First-principles data

| Compound | Symmetry | Theory | Modulus of the palladium nuclear quadrupole coupling e²Qq/h [MHz] | Highest ν$_{NQR}$(Pd) [MHz] | V$_{zz}$(Cu) [×10²¹ V/m²] | Quadrupole asymmetry parameter for copper | Modulus of the copper nuclear quadrupole coupling e²Qq/h [MHz] | Highest ν$_{NQR}$(Cu) [MHz] |
|---|---|---|---|---|---|---|---|---|
| Zr3PdCu2Al3 | P-62m | r²SCAN | 82.2 | 24.6 | -3.00 | 0.00 | 16.0 | 7.98 |